First-principles data

Compound & Case & Functional & Remark & Passivation reaction energy (negative if exothermic) exchanging atoms with Ge and α-Ga (Fermi level at mid-gap of GaN) [eV] \\
\hline
Ga dangling bond (backed by three N) with Ge in place of the Ga near the interface of HfO2 on GaN(0001) & 0.7 Å inside GaN from interface 1, HfO$_2$/GaN on the (0001) Ga face & r²SCAN & one site in one model; not checked against measurements & 1.03 \\